Computed values

zinc-blende AlP, germanium-for-aluminum substitution (Ge(Al)), best-case growth conditions for incorporation, μ_Ge = -0.05 eV and μ_Al = -1.49 eV with the elemental standard states as zero
functional: r2SCAN with HSE06 band edges
remark: not checked against measurements
ΔE_f(q = +1) with the Fermi energy at the VBM: -1.23 eV
ΔE_f(q = -1) with the Fermi energy at the VBM: 3.58 eV
formation energy ΔE_f with the Fermi level at the center of the bandgap: -0.09 eV

trigonal YOF, zirconium-for-yttrium substitution (Zr(Y)), chemical potentials referenced to the elemental phases
functional: HSE06
remark: a hybrid suits this metal reservoir poorly; not checked against measurements
ΔE_f(q = -3) with the Fermi energy at the VBM: 21.64 eV

monoclinic ordered In₀.₁₂₅Al₀.₈₇₅N (#8), iron-for-aluminum substitution (Fe(Al)), ordered alloy, lattice site 2a, coordination shell N ×4 at avg. 1.91 Å, Δμ(Fe) = -0.05 eV, Δμ(Al) = -3.06 eV w.r.t. the pure elements
functional: r2SCAN with HSE06 band edges
remark: not checked against measurements
ΔE_f(q = +2) with the Fermi energy at the VBM: -0.52 eV
ΔE_f(q = +1) with the Fermi energy at the VBM: -0.42 eV
ΔE_f(q = 0) with the Fermi energy at the VBM: 0.42 eV
ΔE_f(q = -1) with the Fermi energy at the VBM: 3.75 eV
ΔE_f(q = -2) with the Fermi energy at the VBM: 9.00 eV
formation energy ΔE_f with the Fermi level at the center of the bandgap: 0.42 eV

cubic AlAs, boron-for-arsenic substitution (B(As)), best-case growth conditions for incorporation, μ_B = -0.09 eV and μ_As = -1.25 eV with the elemental standard states as zero
functional: r2SCAN with HSE06 band edges + a polaron self-interaction correction
remark: not checked against measurements
ΔE_f(q = -1) with the Fermi energy at the VBM: 3.35 eV

α-GaN, boron-for-nitrogen substitution (B(N)), best-case growth conditions for incorporation, μ_B = -1.45 eV and μ_N = -1.3 eV with the elemental standard states as zero
functional: r2SCAN with HSE06 band edges
remark: not checked against measurements
ΔE_f(q = +3) with the Fermi energy at the VBM: 2.46 eV
ΔE_f(q = +1) with the Fermi energy at the VBM: 4.20 eV
ΔE_f(q = 0) with the Fermi energy at the VBM: 5.31 eV
ΔE_f(q = -1) with the Fermi energy at the VBM: 7.09 eV
ΔE_f(q = -2) with the Fermi energy at the VBM: 9.59 eV
formation energy ΔE_f with the Fermi level at the center of the bandgap: 5.31 eV

diamond-cubic Ge (Fd-3m), interstitial Ag, in the growth that favours it most, with chemical potentials relative to the elements of 0 eV for Ag
functional: r2SCAN with HSE06 band edges
remark: an unsure finite-size correction; a lower state may be missing; not checked against measurements
ΔE_f(q = +1) with the Fermi energy at the VBM: 2.07 eV
formation energy ΔE_f with the Fermi level at the center of the bandgap: 2.45 eV

orthorhombic GeSe, silicon-for-selenium substitution (Si(Se)), best-case growth conditions for incorporation, μ_Si = -0.61 eV and μ_Se = -0.45 eV with the elemental standard states as zero
functional: r2SCAN+rVV10 with HSE06 band edges
remark: not checked against measurements
ΔE_f(q = 0) with the Fermi energy at the VBM: 2.81 eV
ΔE_f(q = -1) with the Fermi energy at the VBM: 3.35 eV
ΔE_f(q = -2) with the Fermi energy at the VBM: 3.76 eV
formation energy ΔE_f with the Fermi level at the center of the bandgap: 2.40 eV

α-quartz GeO2 (P3121), interstitial Ru, with the pure elements as reservoirs
functional: HSE06
remark: a lower state may be missing; a hybrid suits this metal reservoir poorly; not checked against measurements
ΔE_f(q = 0) with the Fermi energy at the VBM: 4.47 eV